Computed values

[the RPA on formation and cohesion (on r2SCAN's orbitals)] Ti4CaO9 (space group P4/n): atomisation energy per atom within the random phase approximation (RPA) = 6.17 eV atom⁻¹
[the RPA on formation and cohesion (on r2SCAN's orbitals)] C5N4 (space group R3c): atomisation energy per atom within the random phase approximation (RPA) = 5.38 eV atom⁻¹, energy of formation from the elements within the RPA = 0.69 eV atom⁻¹